We ran GGA-PBEsol on a sheet of Sn2SO (+2% biaxial strain in its plane) and found that its average distance from each atom to its closest neighbor is 2.259 Å, its out-of-plane distance between the outermost atoms is 2.736 Å, its shortest S–X distance (X in the first shell) is 2.569 Å and its longest S–X distance (X = first-shell neighbor) is 2.620 Å.
We ran GGA-PBEsol on LuIn2Ga (P4/mmm, No. 123) (+1.6% uniaxial strain along [100], other dimensions held) and found that its average distance from each atom to its closest neighbor is 3.114 Å, its shortest In–X distance (X in the first shell) is 3.114 Å and its longest In–X distance (X = first-shell neighbor) is 3.156 Å.